Computed values

Crystal; Space group; Case; Method; γ_(010) for the most stable termination [J/m^2]; Work function of the most stable (010) termination [eV]
monoclinic ZrHfO; P2_1/c; face: (0 1 0); DFT-r2SCAN; 1.43; 3.96